DFT results

InGa2AlSb4 [R3m] by r²SCAN => E_f -0.23 eV per atom
Ag2Ga2SSe3 [C2], +1.6% biaxial strain in (001), no Poisson relaxation by DD-r²SCANH => calculated bandgap energy 1.70 eV
Nb6PdPt [Pm-3] by LDA => mean atomic volume 16.5 Å^3/atom
Ca4Mn4Sn3Ge [I4mm] by r²SCAN (remark: not the ground state; doubtful; without LO-TO splitting) => highest Γ-point phonon frequency 209 cm-1
Pd2In3 [P-3m1], -1.2% uniaxial strain along [0001] by MACE-MPA-0 (machine-learned potential) (remark: without LO-TO splitting) => highest Γ-point phonon frequency 181 cm-1
Fr2Ga2As2O [C2/m] by r²SCAN+D3(BJ) => hole conductivity effective mass (directional harmonic mean) 1.712 m_e
Ag3As11 [Cm], biaxial ε∥ = -1%, (001) plane by HSE => mean atomic volume 24.9 Å^3/atom
WTiC [P-3m1] by GGA-PBEsol => polarization-averaged intraband plasma energy 3.577 eV, ħω_p,ab 3.897 eV, free-carrier plasma energy in the c direction 2.833 eV, direction-averaged ρλ 12.65 10⁻¹⁶ Ω m², in-plane ρ0 × λ (⊥ c) 10.73 10⁻¹⁶ Ω m², bulk resistivity × MFP, c direction 19.68 10⁻¹⁶ Ω m²